Simulation summary

DFT-r2SCAN run on Bi3LuO6 [P21/c] finished: elastic shear modulus = 52 GPa, elastic modulus = 137 GPa
r²SCAN+U run on Cs3MoO4 [P21/m] finished: elastic shear modulus = 7 GPa, elastic modulus = 19 GPa
DFT-PBEsol run on B2NiReTa [Imm2] finished: elastic shear modulus = 182 GPa, elastic modulus = 461 GPa
DFT-r2SCAN run on GeLi [I41/amd] finished: elastic shear modulus = 29 GPa, elastic modulus = 72 GPa
DFT-r2SCAN run on Nb3W [Fm-3m] finished: elastic shear modulus = 37 GPa, elastic modulus = 105 GPa
r²SCAN+rVV10 run on Hg3S4Se2Zn3 [P-4m2] finished: elastic shear modulus = 20 GPa, elastic modulus = 54 GPa
DFT-r2SCAN run on Ga2In5N7 [P31] finished: elastic shear modulus = 67 GPa, elastic modulus = 176 GPa
DFT-PBEsol run on Au2CaGa8 [I4/mmm] finished: elastic shear modulus = 19 GPa, elastic modulus = 51 GPa
DFT-r2SCAN run on spinel tricobalt tetraselenide [Fd-3m] finished: elastic shear modulus = 50 GPa, elastic modulus = 126 GPa
DFT-r2SCAN run on Cd2Li14Mg4Si7Te28Zn [Cm] finished: elastic shear modulus = 12 GPa, elastic modulus = 31 GPa
DFT-r2SCAN run on Cu3Mn [P4/mmm] finished: elastic shear modulus = 58 GPa, elastic modulus = 152 GPa
DFT-r2SCAN run on ZnBeGe2N4 [I-4] finished: elastic shear modulus = 124 GPa, elastic modulus = 308 GPa
r²SCAN+U run on BiMnO4Pb [P-421c] finished: elastic shear modulus = 16 GPa, elastic modulus = 44 GPa
DFT-r2SCAN run on Ca4N8NbTa3 [R-3m] finished: elastic shear modulus = 155 GPa, elastic modulus = 374 GPa
DFT-PBEsol run on La2MgSi2S2 [R-3m] finished: elastic shear modulus = 37 GPa, elastic modulus = 96 GPa
r²SCAN+U run on MnO4Pd [P2/m] finished: elastic shear modulus = 116 GPa, elastic modulus = 296 GPa
DFT-PBEsol run on Hf2ZnSi2As2 [P-4m2] finished: elastic shear modulus = 71 GPa, elastic modulus = 178 GPa
DFT-r2SCAN run on hexagonal ErInO3 finished: elastic shear modulus = 66 GPa, elastic modulus = 176 GPa
DFT-r2SCAN run on CaPd4Sb4SrTi2 [I-4] finished: elastic shear modulus = 41 GPa, elastic modulus = 107 GPa
r²SCAN+rVV10 run on KBa2SrPOTe [Imm2] finished: elastic shear modulus = 18 GPa, elastic modulus = 46 GPa
DFT-r2SCAN run on GaAlO3 [R3c] finished: elastic shear modulus = 132 GPa, elastic modulus = 336 GPa
DFT-r2SCAN run on Al3B7BeMg [P-6m2] finished: elastic shear modulus = 105 GPa, elastic modulus = 263 GPa
DFT-r2SCAN run on TaW3N [P4/nmm] finished: elastic shear modulus = 178 GPa, elastic modulus = 452 GPa
DFT-r2SCAN run on Cd2SSe [I-42d] finished: elastic shear modulus = 16 GPa, elastic modulus = 44 GPa
r²SCAN+rVV10 run on cesium germanium trichloride (CsGeCl3) [I-43m] finished: elastic shear modulus = 10 GPa, elastic modulus = 24 GPa
r²SCAN+rVV10 run on Ag3S4V [P-43m] finished: elastic shear modulus = 9 GPa, elastic modulus = 24 GPa
DFT-r2SCAN run on HfSiTa [P4/mbm] finished: elastic shear modulus = 129 GPa, elastic modulus = 312 GPa
DFT-r2SCAN run on AuSTl [Pmma] finished: elastic shear modulus = 5 GPa, elastic modulus = 14 GPa
r²SCAN+rVV10 run on monazite-type calcium sulfate [P21/c] finished: elastic shear modulus = 33 GPa, elastic modulus = 83 GPa; vs observed: CaSO4 (anhydrite, Cmcm): shear modulus = 33.6 GPa (isotropic polycrystal average), Young's modulus = 79 GPa
DFT-r2SCAN run on Ge9Si [Cmcm] finished: elastic shear modulus = 52 GPa, elastic modulus = 126 GPa
DFT-r2SCAN run on GeLiS2 [R-3m] finished: elastic shear modulus = 39 GPa, elastic modulus = 96 GPa
r²SCAN+rVV10 run on AsO3Y [P21/c] finished: elastic shear modulus = 55 GPa, elastic modulus = 140 GPa